According to DFT-r2SCAN, oxygen interstitial near the heterointerface of an amorphous Al2O3 film on amorphous InGa3Zn2O8 (0.9 Å into the amorphous InGa3Zn2O8 from interface 2, bonded to 1 Al + 1 Ga + 1 O at charge +2, bonded to 1 Ga + 1 In + 1 Zn at charge -2) (remark: one site in one model; shallow levels aren't counted; includes a wider rearrangement of the stack; the defect moves or rebonds away from this site; its depth differs with its charge) has an energetically favored charge state with the Fermi level at the top of the valence band of amorphous InGa3Zn2O8 of 0.00 e and a stable defect charge for the Fermi level at the bottom of the conduction band of amorphous InGa3Zn2O8 of -2 e.
According to HISS, an O vacancy with added 2 F near the interface of amorphous HfO2 on amorphous InGa3Zn2O8 (0.1 Å into the amorphous HfO2 from interface 2) (remark: one site in one model; shallow levels aren't counted; includes a wider rearrangement of the stack) has an energetically favored charge state with the Fermi level at the top of the valence band of amorphous InGa3Zn2O8 of 2 e and a stable defect charge for the Fermi level at the bottom of the conduction band of amorphous InGa3Zn2O8 of 0.00 e.